DFT results

r2SCAN+rVV10 predicts that CaBi2 (C2/m) has a crystal density of 7.94 g/cm3, a decomposition energy (negative if stable) of 143 meV atom⁻¹, a cohesive energy of 2.93 eV per atom and a DOS at EF of 0.35 per eV per atom.